Calculated properties

At the rev-vdW-DF2//r2SCAN+rVV10 level, the etch step *Ru + *Cl → RuCl(g) (the Ru is an adatom, and takes Cl from the terrace) on RuAl(110) bearing 1.0 Cl per nm² on the terrace (periodic surface cell, 1.00 nm² in area) (remark: not checked against measurements; its electronic state is in doubt; r2SCAN+rVV10's magnetism here may be an artefact; the open-shell product is less sure) shows a ΔE$_{rxn}$ (to separated products) of 5.44 eV and a desorption energy (E$_{des}$) of the gas-phase product of 5.74 eV.